- β-Si3N4 (space group P63/m), vanadium (V, which isn't a vacancy) on Si's site: HSE distance from the V atom to its nearest neighbour, N (charge -2) 1.98 Å, displacement of the V atom from the lattice site (charge -2) 0.17 Å